Simulation summary

[GAM] TcKCl₆ in R3̄m, sheared by +2.25% between the [11̄00] and [112̄0] axes: average DOS within approximately ±0.2 eV of the Fermi level = 1.409 states/eV per atom